When a freestanding [100]-oriented nanowire, 0.78 nm in diameter, of cobalt aluminide (Pm3̄m) (12 atoms per repeat, as Al6Co6) is calculated with r2SCAN on rescaled PBEsol geometries (remark: not checked against measurements), the excess energy with respect to bulk at 0 K is 1.028 eV atom⁻¹ and the (E − E_bulk)/A at 0 K (A the nominal surface area) is 2.86 J/m².

We ran RPBE on rescaled r2SCAN geometries on a freestanding [110]-oriented nanowire, 0.86 nm in diameter, of nickel monoaluminide (Pm3̄m) (20 atoms per repeat, as Al10Ni10) (remark: not checked against measurements) and found that its excess energy with respect to bulk at 0 K is 0.678 eV atom⁻¹ and its (E − E_bulk)/A at 0 K (A the nominal surface area) is 1.92 J/m².